formula; space group; method; result
CuZnCdInS4; I-4; PET-OMat-S (machine-learned potential); "G_VRH 25.15 GPa; Hill-averaged Young's modulus 66.57 GPa; frequency of the highest optical mode at Γ in the computed cell 303.4 cm⁻¹; energy of mixing ΔE_mix (reference states: CuCd2InS4 and CuZn2InS4, both in space group I-42m) 0.667 meV/atom; Poisson's ratio (Voigt–Reuss–Hill average) 0.324; longitudinal wave velocity of the polycrystalline aggregate 4.626 km s⁻¹"
BaO6Sr2Zn3; C2; rigid-ion Morse (force field); "G_VRH 27.32 GPa; Hill-averaged Young's modulus 73.52 GPa; frequency of the highest optical mode at Γ in the computed cell 737.6 cm⁻¹; energy of mixing ΔE_mix (reference states: BaZnO2 and SrZnO2, both in space group P3121) -0.732 meV/atom; Poisson's ratio (Voigt–Reuss–Hill average) 0.345; longitudinal wave velocity of the polycrystalline aggregate 4.685 km s⁻¹"
Ru2RhCo3; P3m1; MACE-MPA-0 (machine-learned potential); "G_VRH 124.5 GPa; Hill-averaged Young's modulus 318.7 GPa; elastic constant C11 456.0 GPa; elastic constant C12 162.6 GPa; elastic constant C13 131.5 GPa; elastic constant C33 411.9 GPa"
Hf2GeN; P63/mmc; PET-MAD-S 1.6 (machine-learned potential); "G_VRH 108.9 GPa; Hill-averaged Young's modulus 272.5 GPa; elastic constant C11 289.3 GPa; elastic constant C12 132.7 GPa; elastic constant C13 116.1 GPa; elastic constant C33 332.7 GPa"
O8Si3W; C222; CHGNet 0.3.0 (machine-learned potential); "G_VRH 77.58 GPa; Hill-averaged Young's modulus 204.7 GPa; frequency of the highest optical mode at Γ in the computed cell 917.1 cm⁻¹; Poisson's ratio (Voigt–Reuss–Hill average) 0.319; longitudinal wave velocity of the polycrystalline aggregate 7.296 km s⁻¹; transverse elastic wave velocity in the polycrystal 3.759 km s⁻¹"
Ag7Cu3; P4/mmm; EAM (force field); "G_VRH 30.75 GPa; Hill-averaged Young's modulus 84.56 GPa; elastic constant C11 151.3 GPa; elastic constant C12 77.94 GPa; elastic constant C13 107.3 GPa; elastic constant C33 127.4 GPa"
Co2AgAl; P-6m2; EAM (force field); "G_VRH 45.97 GPa; Hill-averaged Young's modulus 123.0 GPa; elastic constant C11 199.4 GPa; elastic constant C12 108.2 GPa; elastic constant C13 82.11 GPa; elastic constant C33 199.9 GPa"
CuHfZr2; P4/mmm; MACE-MPA-0 (machine-learned potential); "G_VRH 40.83 GPa; Hill-averaged Young's modulus 108.8 GPa; elastic constant C11 162.3 GPa; elastic constant C12 61.30 GPa; elastic constant C13 96.77 GPa; elastic constant C33 137.9 GPa"